amorphous InGaZnO₄, O atom (neighbours Zn at 1.90 Å (which has 4 O), Zn at 2.01 Å (4 O), In at 2.09 Å (5 O), In at 2.12 Å (6 O); 3.67 Å from the defect) at an O vacancy holding one H (charge +1; as H on metal; the missing O was bonded to 2 Ga and 2 Zn; nearest metals Zn at 1.7 Å, Ga at 1.7 Å, Ga at 2.3 Å, Zn at 2.6 Å and Zn at 3.6 Å); r²SCAN ΔSCF (remark: not checked against measurements; a learned potential made the glass; without the cell's charged background, about 0.2 eV higher per unit of positive charge); core-level O 1s binding-energy shift (relative to its element's mean in the defect-free film): -0.22 eV